DFT results

[DFT (r2SCAN)] copper manganese sulfide Cu3Mn3S8 (space group R-3m): formation energy = -0.63 eV/atom